## W8MnAl (P4/m)
r2SCAN results
incompressibility: 253 GPa

## Ti2NF2 MXene
r2SCAN results
incompressibility: 65 GPa

## MgTi3O6 (R-3)
r2SCAN+U results
incompressibility: 154 GPa

## Mo3Ge (P4/nmm)
r2SCAN results
incompressibility: 232 GPa